First-principles data

formula & space group & system & theory & remark & result \\
\hline
Si4GeSn3 & P3m1 & +0.8% biaxial strain in the (0001) plane & GFN1-xTB (tight binding) & - & strain energy 1.051 meV/atom; direction-averaged in-plane stress σ_ip (positive for tension) 0.873 GPa \\
AsGa3In2P4 & Cm, No. 8 & -1% uniaxial deformation along [100] & r²SCAN & - & strain energy 0.995 meV/atom; uniaxial stress σ (positive in tension) -1.343 GPa \\
Pb4STe3 & R-3m, No. 166 & (0001) plane strained biaxially by +3%, remaining dimensions unchanged & PBEsol & - & strain energy 17.54 meV/atom; direction-averaged in-plane stress σ_ip (positive for tension) 2.823 GPa \\
Pd5Ag & C2/m & -2% biaxial strain in the (001) plane & PET-OMat-S (machine-learned potential) & - & strain energy 10.97 meV/atom; direction-averaged in-plane stress σ_ip (positive for tension) -5.681 GPa \\
KLaO6Sn2 & P4/mmm, No. 123 & +2.4% uniaxial deformation along [100] & r²SCAN & - & strain energy 5.755 meV/atom; uniaxial stress σ (positive in tension) 5.814 GPa \\
monoclinic Ba2BiO6Ta & - & +1% uniaxial deformation along [100] & PBEsol & - & strain energy 0.716 meV/atom; uniaxial stress σ (positive in tension) 1.620 GPa \\
Al2LuPt2 & P4/nmm, No. 129 & -2% uniaxial deformation along [110] & PET-OMat-S (machine-learned potential) & - & strain energy 3.406 meV/atom; uniaxial stress σ (positive in tension) -3.081 GPa \\
AgAuMo16 & C2/m, No. 12 & +1.6% [100] uniaxial strain, lateral dimensions fixed & EAM (force field) & - & strain energy 4.533 meV/atom; uniaxial stress σ (positive in tension) 5.608 GPa \\
TeSe3O & P1 & +1.5% uniaxial strain along [010] & PBEsol & - & strain energy 0.527 meV/atom; uniaxial stress σ (positive in tension) 0.517 GPa \\
HgMgTe4Zn2 & Amm2, No. 38 & +1% (010) biaxial strain & r²SCAN & - & strain energy 1.542 meV/atom; direction-averaged in-plane stress σ_ip (positive for tension) 0.804 GPa \\
HfIn2O7Si & Cm, No. 8 & -0.8% uniaxial deformation along [001] & PBEsol & - & strain energy 0.336 meV/atom; uniaxial stress σ (positive in tension) -0.824 GPa \\
Pt2Se6Zr & C2/m, No. 12 & +2.4% (001) biaxial strain & PET-MAD-S 1.6+D3(BJ) (machine-learned potential) & - & strain energy 5.616 meV/atom; direction-averaged in-plane stress σ_ip (positive for tension) 1.622 GPa \\
N-Nb2O5 & C2/m & -1% biaxial strain in the (001) plane & PBEsol & - & strain energy 3.546 meV/atom; direction-averaged in-plane stress σ_ip (positive for tension) -4.004 GPa \\
Hf2TiVO8 & Pmm2 & +0.8% uniaxial strain along [010] & PET-OMat-S (machine-learned potential) & - & strain energy 0.645 meV/atom; uniaxial stress σ (positive in tension) 2.008 GPa \\
NiSi2TiV2 & R-3m, No. 166 & -4.5% (0001) biaxial strain & PET-OMat-S (machine-learned potential) & - & strain energy 29.76 meV/atom; direction-averaged in-plane stress σ_ip (positive for tension) -6.566 GPa \\
GeIr8 & I4/mmm, No. 139 & +2% (110) biaxial strain & PET-OMat-S (machine-learned potential) & - & strain energy 9.113 meV/atom; direction-averaged in-plane stress σ_ip (positive for tension) 5.001 GPa \\
L12 Pd3Ti & - & -1.2% (111) biaxial strain & r²SCAN & - & strain energy 5.466 meV/atom; direction-averaged in-plane stress σ_ip (positive for tension) -5.121 GPa \\
B4N2PSb & Cm, No. 8 & -2% (100) biaxial strain & r2SCAN+rVV10 & doubtful & strain energy 11.43 meV/atom \\
tetragonal HfO2 & - & +1.5% shear, axes [001] and [110] & r²SCAN & - & strain energy 0.174 meV/atom; shear component of the stress tensor 0.325 GPa \\
Al2B2Fe2Pd & Cmmm, No. 65 & (001) plane strained biaxially by -2.4%, remaining dimensions unchanged & PET-OMat-S (machine-learned potential) & - & strain energy 17.60 meV/atom; direction-averaged in-plane stress σ_ip (positive for tension) -11.84 GPa \\
CsN2V & Fd-3m, No. 227 & +0.5% uniaxial deformation along [110] & PET-OMat-S+D3(BJ) (machine-learned potential) & - & strain energy 0.175 meV/atom; uniaxial stress σ (positive in tension) 0.613 GPa \\
A15 Zr3Au & Pm-3n & -1.5% biaxial strain in the (111) plane & PBEsol & doubtful & strain energy 5.103 meV/atom \\
Co13Rh3 & Cmm2, No. 35 & -1% (010) biaxial strain & SevenNet-0 (machine-learned potential) & - & strain energy 2.654 meV/atom; direction-averaged in-plane stress σ_ip (positive for tension) -3.837 GPa \\
Sn4Ge5Si5 & R3m & -1% biaxial strain in the (0001) plane & r²SCAN & - & strain energy 2.605 meV/atom; direction-averaged in-plane stress σ_ip (positive for tension) -1.594 GPa \\
Chevrel-phase Mo3S4 & - & +4.5% shear, axes [11-20] and [0001] & non-SCC DFTB+LJ (tight binding) & - & strain energy 12.64 meV/atom; shear component of the stress tensor 4.067 GPa \\
Si5CSn4 & R3m & -0.5% biaxial strain in the (11-20) plane & PET-OMAD-S (machine-learned potential) & - & strain energy 0.450 meV/atom; direction-averaged in-plane stress σ_ip (positive for tension) -0.659 GPa \\
Ba4Hf3O10 & I4/mmm, No. 139 & -2% uniaxial deformation along [001] & PET-OMAD-S (machine-learned potential) & - & strain energy 4.359 meV/atom; uniaxial stress σ (positive in tension) -4.720 GPa \\
Ag6GeO8S & I4_1/amd, No. 141 & -0.5% (001) biaxial strain & MS-PBEl & - & strain energy 0.281 meV/atom; direction-averaged in-plane stress σ_ip (positive for tension) -0.395 GPa \\
Ti4FeAu3 & P4/mmm & +0.75% biaxial strain in the (110) plane & EAM (force field) & - & strain energy 0.552 meV/atom; direction-averaged in-plane stress σ_ip (positive for tension) 0.618 GPa \\
In3GaAl3P7 & R3m & +2% biaxial strain in the (0001) plane & GFN1-xTB (tight binding) & - & strain energy 7.430 meV/atom; direction-averaged in-plane stress σ_ip (positive for tension) 2.482 GPa \\
ScSe3Si & R-3, No. 148 & +4.5% (0001) biaxial strain & PET-MAD-S 1.6+D3(BJ) (machine-learned potential) & - & strain energy 35.70 meV/atom; direction-averaged in-plane stress σ_ip (positive for tension) 5.048 GPa \\
Cu2HfSSe2 & C2/m, No. 12 & +2.4% [010] uniaxial strain, lateral dimensions fixed & MACE-MPA-0 (machine-learned potential) & - & strain energy 3.516 meV/atom; uniaxial stress σ (positive in tension) 2.224 GPa \\